Calculated properties

* tetragonal Li4AlGa3Se8 (space group I-4m2, no. 119): HSE energy of mixing from LiGaSe2 and LiAlSe2 in the P-4m2 structure 0.313 meV/atom
* tetragonal Li2AlGaSe4 (space group P-42m, no. 111): DFT-LDA (remark: doubtful: it includes the strain energy of another functional's geometry) energy of mixing from LiGaSe2 and LiAlSe2 in the P-4m2 structure 0.789 meV/atom